Simulation summary

| Crystal | Space group | Case | Functional | Remark | Log10 of the vacancies per host atom needed to trap half of the H (100 °C) | Log10 of the vacancies per host atom needed to trap half of the H (400 °C) | Log10 of the vacancies per host atom needed to trap half of the H (800 °C) |
|---|---|---|---|---|---|---|---|
| Ta2AlC | P63/mmc | H trapped at a vacancy of C | r²SCAN+rVV10 on rescaled r²SCAN geometries | not checked against measurements | -13.3 | -7.5 | -4.8 |
| W | No. 229 | one hydrogen atom captured by a single vacancy | r²SCAN+rVV10 on rescaled r²SCAN geometries | not checked against measurements; it has a very soft mode at the vacancy, so its vibrations are rough | -20.0 | -11.5 | -7.7 |
| ZrB2 | No. 191 | H at a vacancy trap on the Zr sublattice | r²SCAN+rVV10 on rescaled r²SCAN geometries | not checked against measurements | -17.5 | -10.2 | -6.8 |
| RhAl | Pm-3m | H trapped at a vacancy of Al | r²SCAN | not checked against measurements | -14.3 | -8.3 | -5.5 |